Task: estimate the r²SCAN+U result for MnSnGeO6 (Pna2_1, orthorhombic).
Answer: largest atomic moment 2.57 μB, magnetisation 0.00 T and lead of parallel spins over the best other order -2 meV per magnetic atom